First-principles data

| compound | system | method | remark | result |
|---|---|---|---|---|
| amorphous Si$_{3}$N$_{4}$ surface with 4.3 NH$_{2}$ nm⁻² and 4.3 NH nm⁻² | reaction N-H* + ZrCp(NMe2)3 → N-Zr(NMe2)3* + CpH (ZrCp(NMe2)3 = (cyclopentadienyl)tris(dimethylamido)zirconium), 1.16 nm² cell | r²SCAN+rVV10 | includes a surface proton's move; its edge-sharing tetrahedra may be unusually reactive; one patch of a glass that a learned potential made; the slab has a lower form | d(Zr–N) of the new bond in the product 2.53 Å |
| NH$_{2}$-functionalized α-cristobalite SiO$_{2}$(101) with 4.9 groups/nm² | reaction N-H* + Zr(NMe2)4 → N-Zr(NMe2)3* + HNMe2 (first ligand exchange), 1.63 nm² cell | r²SCAN+rVV10 | the surface is metastable, as it has a lower form | d(Zr-N) of the new bond, product 2.07 Å |